Calculated properties

r²SCAN predicts that diffusion of the Rh vacancy along the Σ3 (111)[1-10] symmetric tilt grain boundary in CsCl-type RhAl (remark: not checked against measurements) has an energy change on moving the defect from bulk RhAl to the boundary (negative if energetically favourable) of -0.22 eV.